| Formula | Case | Functional | Average length of the Bi–host bonds at a top-layer site lacking its H [angstrom] |
|---|---|---|---|
| H-covered Ge(001)-2×1 | neutral Bi atom on Ge's site, 1.28 nm² cell | r2SCAN+rVV10 | 2.76 |